DFT results

Ca3GeN3 [R-3] | an optimally tuned hybrid with spin-orbit coupling | calculated band-gap energy 1.47 eV